Simulation summary

crystal & symmetry & system & theory & isotropic ¹¹B hyperfine coupling constant [MHz] & dipolar hyperfine coupling T of ¹¹B (A∥ = a$_{iso}$ + 2T) [MHz] & C$_Q$(¹¹B) [MHz] & Voronoi spin population of the atom [electrons] \\
\hline
alpha-quartz SiO2 & P3221 & B on Si's site next to interstitial K, charge +1, spin 1/2, about C1 symmetry, nucleus: B with 3 O at 1.35 to 1.38 Å, part of the defect, 2.79 Å from the atom with the most spin & DD-PBE0 on HSE06 geometries & -0.27 & 1.04 & 3.44 & -0.001 \\